{"formula": "PtSrH3(210) surface", "sg": "Pm-3m", "xc": "DFT (r2SCAN)", "work function [eV]": 3.3}
{"formula": "MnMoC(11-1) surface", "sg": "P2_1/c", "xc": "DFT (r2SCAN)", "work function [eV]": 3.9}
{"formula": "CoLa(001) surface", "sg": "I4_1/amd", "xc": "DFT (r2SCAN)", "work function [eV]": 2.5}
{"formula": "PdMn4(231) surface", "sg": "I4/m", "xc": "DFT (r2SCAN)", "work function [eV]": 4.2}
{"formula": "SnInV6(211) surface", "sg": "Pm-3", "xc": "DFT (r2SCAN)", "work function [eV]": 4.0}
{"formula": "Cr5Si3(10-11) surface", "sg": "P6_3/mcm", "xc": "DFT (PBEsol)", "work function [eV]": 4.5}
{"formula": "Cr3Ge(111) surface", "sg": "P4/mmm", "xc": "DFT (r2SCAN)", "work function [eV]": 4.5}
{"formula": "Fe8Si(10-11) surface", "sg": "R-3", "xc": "DFT (r2SCAN)", "work function [eV]": 4.3}
{"formula": "MnW2B4(015) surface", "sg": "Immm", "xc": "DFT (PBEsol)", "work function [eV]": 5.0}
{"formula": "Hf3SbAs2(10-10) surface", "sg": "P6_3/mmc", "xc": "DFT (r2SCAN)", "work function [eV]": 4.2}
{"formula": "CoMn6Nb4Si(10-10) surface", "sg": "P-3m1", "case": "NM calculation", "xc": "DFT (PBEsol)", "work function [eV]": 4.3}
{"formula": "VCrCo2Si2", "sg": "P21/m", "case": "(20-1) surface", "xc": "DFT (r2SCAN)", "work function [eV]": 4.4}
{"formula": "Rh2FeSb", "sg": "I4/mmm", "case": "(213) surface", "xc": "DFT (r2SCAN)", "work function [eV]": 4.3}
{"formula": "VNbAsP(011) surface", "sg": "P2_1/m", "xc": "DFT (r2SCAN)", "work function [eV]": 4.8}
{"formula": "Nb5Mn2O4(114) surface", "sg": "I4/mmm", "case": "NM calculation", "xc": "DFT (r2SCAN)", "work function [eV]": 4.3}
{"formula": "CoSc3C4(001) surface", "sg": "Immm", "xc": "DFT (r2SCAN)", "work function [eV]": 2.0}